First-principles data

## Cd3HgSe2Te2 (space group P3m1)
WC results
volume: 31.1 Å³/atom

## InAu6Sr2 (space group Fm-3m)
PET-MAD-S 1.6 (machine-learned potential) results
incompressibility: 70 GPa

## SnHg2SiAs4 (space group Aem2)
r2SCAN meta-GGA results
remark: doubtful: it includes the strain energy of another functional's geometry
E_f: 0.01 eV per atom

## BiSc2SbSe6 (space group Cm)
DD-PBE0 results
remark: doubtful: the k-points may have missed a band edge, or a crossing of bands
theoretical energy gap: 1.38 eV